Relaxed structures from a DFT study of an N vacancy near the interface of SiO2 on the polar faces of GaN

They can include metastable forms and reference structures, such as a clean host or a free molecule. Learned potentials proposed many of the starting structures, and made any amorphous part.

A periodic cell (Ga79H6N74O73Si33, charge +2, net moment 1 μB), relaxed in r2SCAN:
265
Lattice="11.4786 0 0 -0.4415 11.4701 0 0.483 -0.349 25.1699" pbc="T T T"
N 2.273 8.849 0.277
N 8.458 7.236 0.484
Ga 4.092 9.428 0.525
N 5.432 8 0.597
N 9.389 4.194 0.677
N 6.255 4.879 0.718
N 3.246 5.758 0.669
N 0.131 6.499 0.679
N 1.923 0.459 0.83
N 1.031 3.484 0.837
N 10.733 9.576 0.837
N 7.73 10.403 0.808
N 10.35 1.207 0.893
N 7.197 1.907 0.884
N 4.106 2.695 0.944
Ga 8.022 5.442 1.243
Ga 1.9 7.074 1.204
Ga 10.27 7.748 1.243
N 4.548 11.033 1.195
Ga 11.137 4.753 1.338
Ga 5.01 6.216 1.338
Ga 7.19 8.587 1.297
Ga 1.063 10.096 1.297
Ga 8.991 2.439 1.414
Ga 2.787 4.014 1.408
Ga 6.764 0.114 1.451
Ga 3.694 0.89 1.473
Ga 0.597 1.715 1.495
Ga 5.879 3.184 1.513
Ga 9.482 10.917 1.494
N 8.075 5.528 3.236
N 1.941 7.099 3.207
N 10.269 7.804 3.232
N 2.787 4.023 3.346
N 11.173 4.755 3.298
N 5.002 6.305 3.288
N 7.188 8.584 3.258
N 1.083 10.095 3.269
N 6.822 0.168 3.407
N 3.661 0.96 3.428
N 0.606 1.7 3.414
N 8.978 2.471 3.369
N 5.88 3.219 3.428
N 9.447 10.87 3.413
Ga 3.234 5.804 3.95
Ga 0.131 6.543 3.903
Ga 8.533 7.281 3.938
Ga 1.91 0.412 4.023
Ga 10.309 1.204 4.033
Ga 7.235 1.965 4.043
Ga 4.094 2.756 4.049
Ga 1.02 3.502 3.996
Ga 9.401 4.272 3.959
Ga 6.345 5.015 3.982
Ga 5.521 7.997 4.02
Ga 2.283 8.81 4.013
Ga 10.761 9.563 3.955
Ga 7.678 10.346 4.016
Ga 4.608 11.256 4.005
N 1.016 3.487 5.924
N 9.39 4.272 5.906
N 6.322 5.03 5.923
N 3.248 5.79 5.889
N 0.152 6.547 5.865
N 8.523 7.302 5.893
N 5.455 8.068 5.934
N 2.37 8.85 5.923
N 10.774 9.579 5.9
N 4.568 11.118 5.938
N 1.901 0.401 5.954
N 10.303 1.189 5.972
N 7.194 1.95 5.965
N 4.096 2.731 5.981
N 7.664 10.34 5.952
Ga 11.165 4.753 6.544
Ga 1.922 7.043 6.539
Ga 6.793 0.158 6.603
Ga 3.658 0.928 6.589
Ga 0.604 1.704 6.597
Ga 8.963 2.482 6.565
Ga 5.879 3.247 6.592
Ga 2.759 4.022 6.584
Ga 8.074 5.531 6.608
Ga 4.997 6.275 6.611
Ga 10.293 7.811 6.552
Ga 7.231 8.572 6.62
Ga 4.138 9.34 6.604
Ga 1.022 10.112 6.626
Ga 9.444 10.846 6.576
N 6.782 0.154 8.544
N 3.659 0.918 8.525
N 0.621 1.688 8.543
N 8.939 2.47 8.482
N 5.862 3.249 8.525
N 2.729 4.031 8.513
N 11.156 4.733 8.481
N 1.943 7.061 8.451
N 10.278 7.813 8.496
N 9.454 10.827 8.514
N 8.048 5.525 8.564
N 5.003 6.288 8.555
N 7.215 8.572 8.563
N 4.145 9.332 8.556
N 1.032 10.106 8.58
Ga 0.17 6.536 9.031
Ga 10.285 1.191 9.051
Ga 4.063 2.749 9.09
Ga 7.182 1.966 9.163
Ga 0.987 3.479 9.219
Ga 9.389 4.237 9.157
Ga 3.227 5.787 9.211
Ga 8.531 7.295 9.23
Ga 5.474 8.043 9.243
Ga 2.355 8.81 9.175
Ga 10.759 9.554 9.242
Ga 7.693 10.359 9.205
Ga 4.561 11.149 9.158
Ga 1.922 0.417 9.264
Ga 6.281 5.002 9.273
N 10.244 1.196 10.922
N 0.233 6.534 10.892
N 3.994 2.775 10.966
N 7.134 1.968 11.104
N 9.367 4.217 11.089
N 3.236 5.78 11.123
N 2.39 8.81 11.114
N 7.751 10.379 11.145
N 4.545 11.165 11.126
N 0.91 3.444 11.232
N 8.522 7.281 11.199
N 1.939 0.42 11.31
N 6.225 4.971 11.274
N 5.493 8.063 11.251
N 10.797 9.495 11.263
Ga 4.142 9.359 11.526
Ga 11.115 4.855 11.64
Ga 6.809 0.174 11.736
Ga 0.442 1.585 11.737
Ga 8.931 2.428 11.7
Ga 5.727 3.133 11.749
Ga 10.36 7.603 11.71
Ga 9.547 10.918 11.716
Ga 3.762 1.064 11.774
Ga 2.729 4.014 11.82
Ga 8.027 5.46 11.797
Ga 1.905 7.011 11.817
Ga 7.28 8.627 11.918
Ga 1.101 10.043 11.933
Ga 4.919 6.278 11.994
O 10.633 6.046 13.089
O 10.949 0.322 13.218
O 4.883 2.036 13.212
H 2.748 3.957 13.342
H 1.689 6.925 13.322
O 6.619 -0.188 13.464
O 8.919 1.975 13.453
O 8.182 5.305 13.582
O 7.396 8.927 13.712
O 1.444 9.734 13.67
O 4.78 6.368 13.814
Si 9.806 0.918 14.286
Si 9.602 5.572 14.275
Si 7.053 10.344 14.434
Si 4.944 2.415 14.819
O 8.475 11.112 14.778
O 6.044 3.625 14.887
Si 2.371 9.483 14.948
O 3.537 10.628 14.929
O 10.123 4.234 14.992
O 3.14 8.062 14.952
Si 3.915 6.656 15.153
O 3.484 2.889 15.32
O 9.616 6.815 15.313
O 2.807 5.465 15.369
O 10.563 1.665 15.5
O 5.418 1.19 15.746
O 0.961 3.491 15.721
O 6.075 10.23 15.741
Si 10.873 3.19 15.969
Si 2.48 3.991 15.955
Si 4.705 11.074 15.969
O 7.365 5.799 16.061
Si 6.76 4.278 16.191
O 1.515 9.601 16.301
Si 8.498 6.915 16.464
O 4.779 6.767 16.563
O 7.872 3.243 16.739
O 8.135 8.49 16.67
O 10.449 9.844 16.815
O 5.602 4.412 17.324
O 10.322 3.323 17.508
O 2.646 4.026 17.544
Si 0.443 9.588 17.473
Si 8.982 9.626 17.468
O 4.14 10.828 17.47
O 8.084 10.956 17.688
Si 5.245 5.904 17.875
O 9.091 6.456 17.902
Si 8.793 3.166 18.079
O 0.487 8.156 18.255
O 0.809 10.799 18.511
O 6.571 6.4 18.722
O 8.546 1.781 18.878
Si 2.722 4.827 18.924
O 4.033 5.787 18.936
Si 4.805 -0.172 18.998
Si 7.95 0.288 18.981
O 9.351 9.179 18.995
O 6.359 0.249 19.1
O 8.329 4.331 19.12
O 1.417 5.764 19.142
Si 8.105 5.938 19.082
O 3.938 1.156 19.344
Si 0.949 7.262 19.522
Si 1.095 -0.137 20.032
O 2.854 3.654 20.017
O 3.963 10.021 19.967
O 2.224 7.998 20.198
O 1.56 1.392 20.288
Si 3.038 2.089 20.329
Si 9.373 10.081 20.339
O 8.014 10.982 20.356
O 8.561 6.594 20.488
O 10.59 11.13 20.473
O 11.2 7.116 20.594
Si 2.776 9.354 20.859
O 1.579 10.427 21.004
Si 9.761 7.348 21.265
O 9.441 8.934 21.466
O 3.794 2.144 21.772
O 5.476 0.179 21.853
O 3.185 8.962 22.409
Si 4.848 1.405 22.723
Ga 6.06 10.565 22.726
O 9.714 6.773 22.818
O 1.034 7.631 23.397
O 6.05 2.148 23.519
O 4.934 4.402 23.503
O 11.067 4.564 23.51
O 2.344 5.073 23.525
O 7.043 6.595 23.51
O 7.9 -0.286 23.587
O 9.828 2.186 23.619
O 8.36 4.346 23.599
O 5.578 9.07 23.618
O 1.254 1.239 23.742
O 4.362 6.869 23.672
Si 2.164 8.712 23.665
O 8.279 8.664 23.797
O 1.499 10.187 23.84
O 3.894 0.65 23.863
Ga 6.615 3.913 23.934
Ga 0.751 5.886 23.871
Si 8.58 7.079 23.912
O 10.002 10.648 23.853
Si 9.803 3.737 24.019
Si 3.807 5.366 24.035
Si 5.8 7.509 23.998
Ga 10.974 0.903 24.09
Si 2.379 0.222 24.233
Si 8.528 10.181 24.233
H 7.631 1.519 25.03
H 1.522 3.065 24.983
H 11.168 9.364 24.992
H 4.678 2.312 25.098

A periodic cell (Ga79H6N74O73Si33, charge -4, net moment 1 μB), relaxed in r2SCAN:
265
Lattice="11.4786 0 0 -0.4415 11.4701 0 0.483 -0.349 25.1699" pbc="T T T"
N 2.154 8.831 0.229
N 8.44 7.262 0.516
N 4.61 11.159 0.542
N 9.374 4.229 0.681
N 6.233 4.936 0.738
N 3.227 5.767 0.692
N 0.083 6.517 0.679
N 5.376 8.099 0.689
N 1.905 0.478 0.814
N 1.023 3.507 0.847
N 10.704 9.611 0.826
N 7.726 10.407 0.82
N 10.326 1.232 0.911
N 7.206 1.974 0.881
N 4.117 2.733 0.968
Ga 1.868 7.103 1.217
Ga 8.006 5.483 1.274
Ga 10.244 7.786 1.266
Ga 3.879 9.405 1.313
Ga 1.063 10.09 1.316
Ga 6.746 0.155 1.389
Ga 3.751 0.869 1.381
Ga 8.983 2.477 1.445
Ga 2.788 4.033 1.442
Ga 11.126 4.779 1.359
Ga 4.99 6.295 1.389
Ga 7.15 8.616 1.357
Ga 0.594 1.729 1.499
Ga 5.884 3.232 1.529
Ga 9.457 10.927 1.508
N 1.879 7.017 3.184
N 10.262 7.818 3.243
N 6.852 0.217 3.333
N 3.772 0.864 3.346
N 11.168 4.756 3.309
N 8.083 5.546 3.254
N 5.018 6.364 3.316
N 7.193 8.597 3.291
N 1.08 10.079 3.27
N 0.643 1.706 3.409
N 9.003 2.497 3.384
N 5.908 3.256 3.435
N 2.82 4.004 3.368
N 9.471 10.884 3.42
Ga 2.622 8.814 3.677
Ga 3.253 5.836 3.928
Ga 0.145 6.567 3.895
Ga 8.505 7.325 3.941
Ga 1.988 0.379 3.953
Ga 10.338 1.214 4.016
Ga 7.239 1.969 4.019
Ga 4.137 2.68 4
Ga 1.044 3.514 3.987
Ga 9.404 4.293 3.97
Ga 6.323 5.086 3.981
Ga 5.297 8.3 4.021
Ga 10.811 9.574 3.952
Ga 7.674 10.367 3.978
Ga 4.689 10.947 3.98
N 2.422 8.882 5.826
N 1.951 0.436 5.899
N 4.139 2.743 5.943
N 1.043 3.515 5.917
N 9.418 4.295 5.92
N 6.352 5.051 5.93
N 3.277 5.822 5.878
N 0.173 6.577 5.863
N 8.554 7.325 5.908
N 10.794 9.607 5.905
N 7.69 10.377 5.934
N 10.339 1.22 5.953
N 7.241 1.975 5.955
N 5.499 8.083 5.989
N 4.612 11.164 5.973
Ga 2.813 4.053 6.523
Ga 11.2 4.796 6.526
Ga 1.962 7.122 6.477
Ga 10.323 7.838 6.538
Ga 1.105 10.114 6.525
Ga 9.466 10.884 6.547
Ga 6.809 0.186 6.591
Ga 3.711 0.939 6.557
Ga 0.649 1.713 6.557
Ga 9.005 2.497 6.564
Ga 5.916 3.265 6.562
Ga 8.098 5.558 6.6
Ga 5.032 6.324 6.589
Ga 7.239 8.601 6.597
Ga 4.158 9.363 6.571
N 1.965 7.095 8.429
N 6.827 0.192 8.538
N 3.701 0.956 8.501
N 0.665 1.722 8.501
N 9.002 2.49 8.495
N 5.925 3.276 8.512
N 2.805 4.066 8.451
N 11.193 4.784 8.462
N 5.048 6.318 8.55
N 10.314 7.85 8.505
N 4.179 9.359 8.531
N 1.093 10.151 8.5
N 9.484 10.896 8.493
N 8.093 5.549 8.571
N 7.251 8.612 8.556
Ga 4.116 2.775 9.047
Ga 0.215 6.569 9.043
Ga 10.363 1.233 9.11
Ga 1.06 3.524 9.129
Ga 10.822 9.644 9.128
Ga 4.593 11.153 9.143
Ga 1.965 0.45 9.224
Ga 7.238 1.988 9.161
Ga 9.445 4.258 9.153
Ga 3.268 5.829 9.161
Ga 8.544 7.333 9.188
Ga 5.486 8.095 9.247
Ga 2.409 8.856 9.157
Ga 7.728 10.396 9.179
Ga 6.317 5.037 9.26
N 4.07 2.816 10.93
N 10.379 1.238 11.004
N 0.207 6.579 10.958
N 7.215 1.997 11.116
N 1.037 3.558 11.053
N 9.435 4.22 11.082
N 3.282 5.839 11.079
N 2.416 8.839 11.067
N 10.855 9.618 11.12
N 7.777 10.408 11.114
N 4.598 11.19 11.073
N 2.002 0.45 11.246
N 8.562 7.323 11.2
N 5.534 8.086 11.22
N 6.29 5.006 11.287
Ga 10.375 7.82 11.437
Ga 11.204 4.824 11.649
Ga 6.82 0.185 11.693
Ga 3.81 1.07 11.678
Ga 9.024 2.421 11.746
Ga 5.79 3.155 11.711
Ga 2.788 4.071 11.742
Ga 9.563 10.949 11.707
Ga 8.116 5.475 11.773
Ga 1.948 7.08 11.789
Ga 0.616 1.776 11.869
Ga 4.958 6.343 11.948
Ga 7.273 8.672 11.883
Ga 4.155 9.398 11.862
Ga 1.163 10.089 11.854
O 4.894 2.041 13.187
H 2.797 4.013 13.268
H 1.788 6.919 13.295
O 6.616 -0.128 13.444
O 11.053 5.408 13.373
O 10.137 11.252 13.42
O 8.949 1.898 13.499
O 8.37 5.257 13.543
O 1.34 9.639 13.621
O 7.399 8.985 13.693
O 4.748 6.352 13.805
Si 9.773 5.335 14.318
Si 9.684 0.744 14.365
Si 6.94 10.35 14.441
Si 4.919 2.369 14.783
O 6.064 3.539 14.912
Si 2.257 9.424 14.905
O 3.106 8.047 15.038
O 3.317 10.661 14.999
Si 3.875 6.626 15.129
O 8.19 11.188 15.093
O 3.46 2.876 15.278
O 9.899 4.068 15.308
O 9.717 6.669 15.29
O 2.749 5.441 15.353
O 10.58 1.489 15.52
O 5.324 1.131 15.741
O 5.859 10.098 15.652
O 0.898 3.428 15.767
Si 2.428 3.953 15.905
Si 10.834 2.998 16.045
O 7.405 5.682 16.044
Si 4.568 11.02 15.956
Si 6.786 4.173 16.211
O 1.351 9.475 16.246
Si 8.568 6.789 16.406
O 4.76 6.675 16.551
O 8.15 8.357 16.621
O 7.835 3.108 16.821
O 10.345 9.864 16.889
O 5.612 4.333 17.33
O 2.655 3.988 17.493
Si 8.868 9.541 17.477
Si 0.36 9.565 17.474
O 4.115 10.753 17.491
O 10.328 3.051 17.622
O 7.884 10.803 17.748
Si 5.245 5.825 17.858
O 9.116 6.343 17.873
Si 8.777 3.024 18.142
O 0.394 8.162 18.318
O 0.827 10.793 18.455
O 6.584 6.313 18.696
Si 2.69 4.783 18.874
O 4.035 5.698 18.93
Si 4.731 -0.214 19.01
O 8.47 1.663 18.95
O 1.397 5.747 19.041
O 9.226 9.061 18.996
Si 7.858 0.174 19.064
O 8.351 4.248 19.139
Si 8.125 5.86 19.064
O 6.27 0.216 19.213
O 3.856 1.138 19.22
Si 0.918 7.217 19.529
Si 1.065 -0.215 20.004
O 2.72 3.597 19.959
O 3.854 10.03 19.994
O 2.232 7.915 20.159
O 1.573 1.288 20.34
Si 3.027 2.048 20.286
Si 9.331 9.993 20.326
O 10.533 11.079 20.333
O 7.993 10.892 20.389
O 8.575 6.537 20.456
O 11.197 6.98 20.612
Si 2.727 9.275 20.892
O 1.444 10.259 20.963
Si 9.758 7.269 21.297
O 9.538 8.868 21.444
O 3.946 2.17 21.601
O 5.332 0.038 22.312
O 3.122 8.864 22.402
Si 4.826 1.484 22.771
O 9.617 6.718 22.828
O 5.728 8.985 23.338
O 0.916 7.704 23.361
O 6.051 2.262 23.497
O 4.875 4.454 23.482
O 11.046 4.6 23.498
O 2.308 5.153 23.53
O 9.783 2.248 23.599
O 8.334 4.396 23.604
O 7.799 -0.227 23.739
O 1.121 1.26 23.734
O 6.969 6.612 23.675
Si 2.116 8.723 23.703
O 1.59 10.279 23.747
O 4.314 6.915 23.759
O 8.356 8.683 23.783
Ga 5.601 10.718 23.78
O 9.921 10.699 23.792
O 3.679 1.093 23.903
Ga 0.705 5.954 23.902
Si 9.774 3.789 24.035
Ga 6.57 4.03 23.975
Si 8.515 7.102 23.961
Ga 10.864 0.93 24.125
Si 3.772 5.42 24.079
Si 5.722 7.622 24.102
Si 2.306 0.319 24.239
Si 8.456 10.213 24.229
H 7.665 1.596 25.025
H 1.517 3.1 24.994
H 11.129 9.377 24.98
H 4.664 2.386 25.123

A periodic cell (Ga79H6N74O73Si33, charge -3), relaxed in r2SCAN:
265
Lattice="11.4786 0 0 -0.4415 11.4701 0 0.483 -0.349 25.1699" pbc="T T T"
N 2.15 8.841 0.238
N 8.437 7.261 0.513
N 4.576 11.102 0.62
N 9.37 4.228 0.685
N 6.227 4.94 0.749
N 3.227 5.77 0.706
N 0.082 6.52 0.681
N 5.372 8.099 0.696
N 1.898 0.49 0.811
N 1.024 3.515 0.839
N 10.677 9.613 0.799
N 7.717 10.41 0.831
N 10.32 1.237 0.899
N 7.193 1.964 0.891
N 4.119 2.725 0.979
Ga 1.86 7.097 1.213
Ga 8.005 5.484 1.273
Ga 10.241 7.787 1.258
Ga 7.167 8.614 1.348
Ga 3.846 9.336 1.276
Ga 1.016 10.114 1.277
Ga 6.738 0.147 1.404
Ga 3.736 0.87 1.395
Ga 8.977 2.476 1.44
Ga 2.788 4.03 1.44
Ga 11.124 4.781 1.355
Ga 4.992 6.298 1.398
Ga 0.584 1.742 1.489
Ga 5.884 3.235 1.532
Ga 9.449 10.938 1.499
N 1.918 7.065 3.191
N 10.286 7.826 3.233
N 1.029 10.127 3.234
N 6.826 0.199 3.349
N 11.182 4.774 3.304
N 8.089 5.554 3.252
N 5.025 6.438 3.334
N 7.262 8.61 3.282
N 3.787 0.827 3.357
N 0.648 1.73 3.397
N 9 2.499 3.378
N 5.912 3.273 3.437
N 2.836 4.013 3.365
N 9.473 10.909 3.41
Ga 2.526 8.903 3.616
Ga 3.269 5.845 3.933
Ga 0.166 6.582 3.894
Ga 8.546 7.319 3.946
Ga 10.79 9.589 3.949
Ga 1.976 0.405 3.953
Ga 10.348 1.232 4.021
Ga 7.24 1.974 4.024
Ga 4.15 2.677 4.003
Ga 1.053 3.53 3.989
Ga 9.413 4.298 3.97
Ga 6.333 5.107 3.989
Ga 5.447 8.327 4.03
Ga 7.702 10.387 3.987
Ga 4.702 10.944 4.062
N 2.467 8.894 5.747
N 1.964 0.446 5.889
N 10.357 1.229 5.95
N 4.156 2.747 5.935
N 1.061 3.523 5.91
N 9.435 4.301 5.912
N 6.372 5.058 5.928
N 3.299 5.831 5.871
N 0.195 6.588 5.852
N 8.576 7.33 5.906
N 10.814 9.615 5.893
N 7.712 10.385 5.936
N 7.259 1.98 5.952
N 5.525 8.092 5.986
N 4.632 11.171 6.008
Ga 2.828 4.058 6.524
Ga 11.218 4.802 6.529
Ga 1.983 7.132 6.455
Ga 10.346 7.846 6.541
Ga 1.125 10.122 6.507
Ga 6.844 0.199 6.607
Ga 3.714 0.956 6.564
Ga 0.662 1.725 6.574
Ga 9.026 2.505 6.576
Ga 5.935 3.27 6.568
Ga 8.122 5.561 6.609
Ga 5.055 6.324 6.588
Ga 7.275 8.61 6.609
Ga 4.182 9.366 6.579
Ga 9.493 10.898 6.563
N 2.831 4.079 8.439
N 1.988 7.113 8.404
N 6.857 0.203 8.544
N 3.714 0.974 8.493
N 0.689 1.733 8.502
N 9.027 2.497 8.498
N 5.949 3.28 8.511
N 11.212 4.793 8.453
N 5.076 6.324 8.542
N 10.337 7.857 8.494
N 4.2 9.368 8.55
N 1.115 10.151 8.476
N 9.508 10.904 8.497
N 8.115 5.556 8.573
N 7.282 8.619 8.562
Ga 0.234 6.572 9.037
Ga 4.135 2.79 9.051
Ga 2.403 8.861 9.138
Ga 10.842 9.646 9.134
Ga 4.617 11.202 9.11
Ga 10.398 1.245 9.155
Ga 7.271 2.001 9.179
Ga 1.083 3.535 9.158
Ga 9.472 4.261 9.165
Ga 3.288 5.836 9.151
Ga 8.581 7.335 9.2
Ga 5.532 8.083 9.216
Ga 7.759 10.409 9.202
Ga 1.976 0.463 9.257
Ga 6.343 5.037 9.264
N 4.093 2.824 10.927
N 0.241 6.602 10.94
N 10.403 1.245 11.029
N 7.228 2.001 11.127
N 1.074 3.611 11.052
N 9.454 4.226 11.092
N 3.317 5.866 11.058
N 2.448 8.847 11.083
N 10.88 9.616 11.116
N 7.796 10.407 11.13
N 4.622 11.219 11.063
N 2.035 0.437 11.235
N 8.585 7.327 11.201
N 5.552 8.104 11.241
N 6.306 5.019 11.283
Ga 10.406 7.816 11.477
Ga 4.203 9.423 11.457
Ga 6.863 0.199 11.733
Ga 3.789 1.098 11.704
Ga 5.805 3.158 11.715
Ga 2.805 4.086 11.736
Ga 11.234 4.835 11.657
Ga 9.6 10.971 11.711
Ga 9.065 2.412 11.76
Ga 8.137 5.475 11.779
Ga 1.966 7.06 11.79
Ga 7.325 8.679 11.91
Ga 1.163 10.128 11.861
Ga 4.968 6.326 11.963
Ga 0.657 1.842 12.186
O 4.911 2.006 13.18
H 2.953 4.098 13.254
O 10.989 5.563 13.324
H 1.824 6.901 13.293
O 6.048 11.128 13.407
O 8.852 1.803 13.479
O 10.062 11.15 13.464
O 8.334 5.264 13.552
O 1.361 9.588 13.595
O 7.404 8.898 13.73
O 4.744 6.387 13.807
Si 9.749 5.364 14.309
Si 9.628 0.692 14.37
Si 6.901 10.259 14.461
Si 4.909 2.342 14.778
O 6.035 3.529 14.907
Si 2.235 9.403 14.912
O 3.331 10.614 14.945
O 3.075 8.02 15.044
Si 3.857 6.604 15.138
O 8.099 11.168 15.095
O 9.925 4.048 15.222
O 3.448 2.835 15.277
O 2.747 5.402 15.338
O 9.692 6.663 15.318
O 10.508 1.461 15.521
O 5.332 1.09 15.711
O 5.826 10.024 15.678
O 0.889 3.385 15.769
Si 2.415 3.915 15.901
Si 4.553 10.985 15.941
Si 10.815 2.973 16.009
O 7.372 5.68 16.048
Si 6.759 4.168 16.205
O 1.334 9.505 16.245
Si 8.533 6.784 16.42
O 4.733 6.657 16.56
O 8.118 8.351 16.634
O 7.823 3.111 16.797
O 10.323 9.851 16.88
O 5.591 4.316 17.331
O 2.643 3.972 17.489
Si 8.85 9.534 17.479
Si 0.336 9.565 17.473
O 4.063 10.75 17.471
O 10.304 3.064 17.586
O 7.867 10.794 17.744
Si 5.221 5.804 17.867
O 9.085 6.341 17.885
Si 8.76 3.021 18.12
O 0.388 8.153 18.301
O 0.79 10.785 18.468
O 6.556 6.294 18.709
O 8.448 1.659 18.927
Si 2.664 4.766 18.871
O 4.011 5.678 18.938
Si 4.701 -0.215 18.987
Si 7.833 0.173 19.05
O 1.371 5.733 19.037
O 9.221 9.066 19
O 8.331 4.233 19.133
Si 8.098 5.843 19.071
O 6.243 0.203 19.191
O 3.835 1.142 19.202
Si 0.903 7.209 19.515
Si 1.039 -0.23 20.02
O 2.687 3.583 19.963
O 3.821 10.038 19.985
O 2.221 7.898 20.151
Si 3.013 2.038 20.282
Si 9.304 9.999 20.329
O 1.57 1.262 20.368
O 7.965 10.897 20.383
O 10.508 11.081 20.362
O 8.554 6.519 20.465
O 11.181 6.995 20.607
Si 2.706 9.263 20.876
O 1.408 10.226 20.971
Si 9.737 7.272 21.285
O 9.494 8.867 21.448
O 3.954 2.159 21.589
O 5.3 0.021 22.355
O 3.117 8.855 22.39
Si 4.82 1.489 22.773
O 9.614 6.727 22.827
O 0.914 7.712 23.382
O 5.709 8.979 23.351
O 6.051 2.26 23.501
O 4.868 4.448 23.498
O 11.041 4.602 23.506
O 2.3 5.149 23.549
O 9.763 2.253 23.602
O 8.328 4.41 23.62
O 1.108 1.261 23.728
O 6.962 6.606 23.68
Si 2.121 8.729 23.69
O 7.75 -0.224 23.789
O 4.303 6.913 23.774
O 8.329 8.684 23.8
O 1.606 10.288 23.754
Ga 5.564 10.698 23.814
O 9.885 10.709 23.783
O 3.671 1.125 23.917
Ga 0.698 5.957 23.896
Si 9.767 3.792 24.036
Ga 6.567 4.027 23.973
Si 8.511 7.1 23.954
Ga 10.851 0.934 24.108
Si 3.765 5.416 24.087
Si 5.718 7.611 24.102
Si 2.304 0.335 24.233
Si 8.428 10.217 24.236
H 7.65 1.579 25.035
H 1.52 3.115 24.986
H 11.088 9.374 24.953
H 4.661 2.371 25.133
